Calculated properties

According to r2SCAN molecular dynamics, the recoil ejection of WH from the surface of pristine W(110) after an uptake of 7.1 H atoms nm⁻² (whole WH group kicked away from the surface along its normal, ligands shared with neighbours included, 10 W-W, 2 W-H and 2 H-W surface bonds, W 1.07 Å below the topmost atom, 0.85 nm² slab cell at 0 K) (remark: not checked against measurements) has an estimated final outward KE of ejected W following a recoil of 11.43 eV of 0.53 eV and an estimated final outward KE of ejected W following a recoil of 15.06 eV of 4.16 eV.